Calculated properties

Hf₄Ni₄AlSn (space group #83) | MACE-MPA-0 (machine-learned potential) (remark: doubtful: the cell and its end members may not have kept one structure) | ΔE_mix vs. P4/mbm Hf₂Ni₂Sn and P4/mbm Hf₂Ni₂Al -5.180 meV/atom